With r2SCAN+rVV10, we obtain for Rb₂AuTaS₄ (#70) an energy of formation of -1.14 eV per atom. With DFT (r2SCAN), we obtain for Y₂PdGa₆ (#164) an energy of formation of -0.64 eV per atom.